Calculated properties

Crystal, Case, Method, Remark, "E_seg at the most stable segregation site, relative to a substitutional site in bulk TiSi2 (negative if bound) [eV]"
B on the Si site at the (113) twin boundary in C54 TiSi2, "areal solute density 1/0.72 nm⁻², indices referred to a cell with a < b < c", PBEsol, not checked against measurements; the solute relaxes over 1 Å off that site, -1.66